Calculated properties

When HfO2, tetragonal, S.G. P42/nmc, 25% of cation sites occupied by Sn (fully relaxed, single Hf24Sn8O64 SQS) is calculated with HSE06 (remark: not checked against measurements; the tetragonal cell is distorted, and is tetragonal only on average), the minimum pseudocubic lattice parameter is 5.062 Å, the intermediate pseudocubic lattice parameter is 5.079 Å and the longest pseudocubic lattice parameter is 5.313 Å.
When Y-doped monoclinic Hf0.5Zr0.5O2 (P21/c) with 6.25% of cation sites doped, charge-compensating O vacancies on 1.56% of O sites and uncompensated O vacancies on a further 3.12% (fully relaxed, single Hf15Zr15Y2O61 SQS) is calculated with r2SCAN+rVV10 (remark: not checked against measurements; a structure wasn't relaxed in its final electronic state; an electronic state is unsure), the minimum pseudocubic lattice parameter is 5.137 Å, the intermediate pseudocubic lattice parameter is 5.210 Å and the longest pseudocubic lattice parameter is 5.290 Å.
We ran PBEsol on tetragonal (P42/nmc) HfO2 with Si on 6.25% of the cation sites (clamped to the polar phase's (111) plane at -2% biaxial strain, in its own lowest orientation, one quasi-random Hf30Si2O64 cell) (remark: not checked against measurements; the tetragonal cell is distorted, and is tetragonal only on average) and found that its minimum pseudocubic lattice parameter is 5.033 Å, its intermediate pseudocubic lattice parameter is 5.083 Å and its longest pseudocubic lattice parameter is 5.214 Å.
We ran r²SCAN on tetragonal (P42/nmc) ZrO2 with Ca on 3.12% of the cation sites and compensating vacancies on 1.56% of the O sites (clamped to the polar phase's (001) plane at -1% biaxial strain, in its own lowest orientation, one quasi-random Zr31CaO63 cell) (remark: not checked against measurements) and found that its minimum pseudocubic lattice parameter is 5.025 Å, its intermediate pseudocubic lattice parameter is 5.120 Å and its longest pseudocubic lattice parameter is 5.235 Å.
When tetragonal (P42/nmc) HfO2 with Y on 12.5% of the cation sites, Ge on 6.25% of the cation sites and compensating vacancies on 3.12% of the O sites (stress-free, one quasi-random Hf26Y4Ge2O62 cell) is calculated with PBEsol (remark: not checked against measurements; the tetragonal cell is distorted, and is tetragonal only on average), the minimum pseudocubic lattice parameter is 5.076 Å, the intermediate pseudocubic lattice parameter is 5.105 Å and the longest pseudocubic lattice parameter is 5.119 Å.
We ran r²SCAN on the antipolar Pbca phase of HfO2 (polar-phase (111) in-plane lattice, ε_∥ = +3%, this phase in its lowest-energy epitaxial orientation) (remark: not checked against measurements) and found that its minimum pseudocubic lattice parameter is 5.084 Å, its intermediate pseudocubic lattice parameter is 5.119 Å and its longest pseudocubic lattice parameter is 5.298 Å.
When t-phase Hf0.5Zr0.5O2 (P42/nmc) with 3.12% Mn (cation-site basis) and 1.56% compensating O vacancies (O-site basis) (fully relaxed, single Zr16Hf15MnO63 SQS) is calculated with LDA (remark: not checked against measurements), the minimum pseudocubic lattice parameter is 5.019 Å, the intermediate pseudocubic lattice parameter is 5.019 Å and the longest pseudocubic lattice parameter is 5.096 Å.
When t-phase HfO2 (P42/nmc) with 6.25% Sc (cation-site basis) and 1.56% compensating O vacancies (O-site basis) (0% biaxial strain relative to the polar phase's (001) plane, lowest-energy orientation for this phase, one Hf30Sc2O63 SQS cell) is calculated with PBEsol (remark: not checked against measurements; the tetragonal cell is distorted, and is tetragonal only on average), the minimum pseudocubic lattice parameter is 5.017 Å, the intermediate pseudocubic lattice parameter is 5.074 Å and the longest pseudocubic lattice parameter is 5.221 Å.
When tetragonal (P42/nmc) ZrO2 with Ce on 12.5% of the cation sites (clamped to the polar phase's (001) plane at +2% biaxial strain, in its own lowest orientation, one quasi-random Zr28Ce4O64 cell) is calculated with r2SCAN+rVV10 (remark: not checked against measurements; the tetragonal cell is distorted, and is tetragonal only on average), the minimum pseudocubic lattice parameter is 5.170 Å, the intermediate pseudocubic lattice parameter is 5.215 Å and the longest pseudocubic lattice parameter is 5.413 Å.
We ran LDA on antipolar orthorhombic (Pbca) HfO2 with Sc on 6.25% of the cation sites and Nb on 6.25% of the cation sites (stress-free, one quasi-random Hf28Sc2Nb2O64 cell) (remark: not checked against measurements) and found that its minimum pseudocubic lattice parameter is 4.936 Å, its intermediate pseudocubic lattice parameter is 4.992 Å and its longest pseudocubic lattice parameter is 5.166 Å.
When La,Nb co-doped antipolar orthorhombic Pbca ZrO2 with 6.25% La and 6.25% Nb on the cation sites (fully relaxed, single Zr28La2Nb2O64 SQS) is calculated with LDA (remark: not checked against measurements), the minimum pseudocubic lattice parameter is 5.022 Å, the intermediate pseudocubic lattice parameter is 5.062 Å and the longest pseudocubic lattice parameter is 5.224 Å.
We ran PBEsol on non-polar orthorhombic (Pbcn) HfO2 with Fe on 6.25% of the cation sites and compensating vacancies on 1.56% of the O sites (stress-free, one quasi-random Hf30Fe2O63 cell) (remark: not checked against measurements) and found that its minimum pseudocubic lattice parameter is 4.899 Å, its intermediate pseudocubic lattice parameter is 5.188 Å and its longest pseudocubic lattice parameter is 5.694 Å.